First-principles data

- the reactant complex of the gas-phase oxidative addition Cu(acac) + CH3CH2I → Cu(C2H5)(acac)I, singlet; acac: acetylacetonate: ωB97X-D3(BJ) C–I separation for the bond that undergoes scission in the reaction 2.14 Å, C–I Mayer BO (bond cleaved in the reaction) 1.00, d(Cu–C) for the bond formed by the reaction 3.35 Å, MBO of the Cu–C bond that forms in the reaction 0.00, d(Cu–I) for the bond formed by the reaction 2.45 Å, MBO of the Cu–I bond that forms in the reaction 0.63